{"compound": "Pt3 Se5 Te1", "system": "sheet", "method": "r²SCAN+SOC", "remark": "doubtful", "ionization potential (IP) [eV]": 5.68}
{"compound": "Cs1 Rh1 Se2(112̄0)", "space_group": "R3m", "system": "thickness t = 7.8 Å", "method": "MS-PBEl", "ionization potential (IP) [eV]": 3.04}
{"compound": "Ge3 Si1(100)", "space_group": "P2₁/m", "system": "H-passivated thin film, t = 13.7 Å", "method": "r²SCAN+rVV10", "ionization potential (IP) [eV]": 4.48}
{"compound": "In2 O3 Ti1(100)", "space_group": "Pnma", "system": "thickness t = 6.0 Å", "method": "DFT-PBEsol", "ionization potential (IP) [eV]": 4.54}
{"compound": "Cu1 O4 W1(001)", "space_group": "P2₁/c", "system": "thickness t = 5.3 Å", "method": "DFT-HSE06", "remark": "not the ground state", "ionization potential (IP) [eV]": 8.62}
{"compound": "Ba1 Bi1 Li1(100)", "space_group": "P4/nmm", "system": "thickness t = 12.4 Å", "method": "DFT-r2SCAN", "ionization potential (IP) [eV]": 2.98}
{"compound": "InGaAl3P5", "space_group": "Imm2", "system": "(100) surface, 3.9 Å film", "method": "DFT-HSE06", "ionization potential (IP) [eV]": 6.09}
{"compound": "Ca1 F2(311)", "space_group": "Fm3̄m", "system": "thickness t = 11.4 Å", "method": "HISS", "ionization potential (IP) [eV]": 9.63, "expt.": "Ca1 F2 (Fm-3m): ionisation energy 11.96 eV (printed as work function, Fermi energy plus half the gap)"}